{"formula": "NbNiCuIn", "sg": "F-43m, no. 216", "xc": "HSE06", "lowest optical phonon at the zone centre (negative if imaginary) [cm⁻¹]": 140.1}
{"formula": "SrLaAg2P2", "sg": "P-3m1", "xc": "HSE06", "lowest optical phonon at the zone centre (negative if imaginary) [cm⁻¹]": 86.14}
{"formula": "SnGe4Si", "sg": "Imm2", "case": "at 1.5 GPa", "xc": "HSE06", "lattice constant a [Å]": 4.061, "lattice constant b [Å]": 4.072, "lattice constant c [Å]": 17.26, "density [g/cm³]": 5.087, "mean distance to the nearest neighbour [Å]": 2.464, "shortest distance from Sn to its first shell of neighbours [Å]": 2.552}
{"formula": "Na2SnGeI6", "sg": "R3, no. 146", "xc": "HISS", "remark": "doubtful", "electron effective mass [m_e]": 0.50}
{"formula": "pentacopper silicide", "sg": "R32, no. 155", "xc": "r²SCAN+SOC", "formation energy [eV/atom]": -0.05}
{"formula": "Lu2OSeF2", "sg": "R-3m, no. 166", "case": "(11-20) plane strained biaxially by +2%", "xc": "AM05", "theoretical smallest direct gap [eV]": 2.541}
{"formula": "Ti5Rh3", "sg": "P4/mmm, no. 123", "xc": "PET-OMat-S (machine-learned potential)", "remark": "without LO-TO splitting", "highest zone-center phonon [cm-1]": 322}
{"formula": "Mg3Zn3Se5Te", "sg": "P3m1, no. 156", "xc": "LAK", "hole mass (harmonic mean over directions) [m_e]": 0.370}